DFT results

When CuPt-ordered In$_{0.5}$Ga$_{0.5}$Sb [R3m] is calculated with DFT (LDA) (remark: doubtful: it includes the strain energy of another functional's geometry), the energy relative to the C222 structure is -94.33 meV/atom.

We ran GFN1-xTB (tight binding) on cubic ordered Si$_{0.5}$Sn$_{0.5}$ [Fm$\bar{3}$m] and found that its energy relative to the C222 structure is 133.7 meV/atom.